Simulation summary

clean NiSi(010) surface (indexed in Pnma with b as the shortest axis), surface Ni atom (bonded to 4 Si, and to S of the adsorbate; 0.2 Å above the adsorbate-free surface's top heavy atom) beside reacted SF4 (split into F2S (on Ni) and 2 × F (on Si)), surface concentration Γ = 0.89 nm⁻²
functional: r²SCAN+rVV10
remark: the thin slab distorts; the surface is metastable, as it has a lower form; other products may be lower
distance from Ni to its nearest bonded Si neighbour: 2.27 Å
max. Ni-Si bond distance: 2.38 Å
substrate–adsorbate bond distance d(Ni–S): 2.10 Å